Computed values

Within optB88-vdW, a (100)-oriented surface of tetragonal YIrPtSi2 (P4/nmm) (6.1 Å thick film) is found to have a work function of 4.55 eV.
A (100)-oriented surface of tetragonal BaFe2Se4 (I4/m) (11.5 Å thick film) was studied in LDA (remark: doubtful), where its work function equals 5.06 eV.
The (100) surface of CaNi2P4 (Fddd) (3.8 Å film) was studied in PBEsol, where its work function equals 4.44 eV.
A (001) surface slab of CaPd2Sn (about 11 Å thick, orientation given in the ordered crystal's axes, with magnesium in place of the outermost calcium) was studied in PBEsol, where its work function equals 4.02 eV.
Within HSE06, a (001)-oriented surface of monoclinic Pt2Ni5Ga2 (C2/m) (11.0 Å thick film) is found to have a work function of 5.05 eV.
The (110) surface of MgScRhPt (F-43m) (8.9 Å film) was studied in PBEsol, where its work function equals 4.18 eV.
Within PBEsol, a (0001)-oriented surface of hexagonal AmCl3 (americium trichloride) (P6_3/m) (4.1 Å thick film) (remark: doubtful) is found to have a work function of 6.25 eV.
Within LDA, a (11-20) surface slab of IrCu3Al6 (around 8 angstroms thick, outermost aluminum swapped out for gallium) is found to have a work function of 4.78 eV.
A free-standing 2D crystal of NbWS2Te2 was studied in r2SCAN (remark: doubtful), where its work function equals 5.07 eV.
Within PBEsol, the (110) surface of Mg4ZnSn3 (P4/mmm) (4.5 Å film) is found to have a work function of 3.91 eV.
A (100)-oriented surface of orthorhombic ordered Ta0.75Nb0.25P (Imm2) (4.9 Å thick film) was studied in HSE06, where its work function equals 4.40 eV.
A (010)-oriented surface of monoclinic Sc5HfN6 (C2/m) (9.5 Å thick film) was studied in HSE06, where its work function equals 2.11 eV.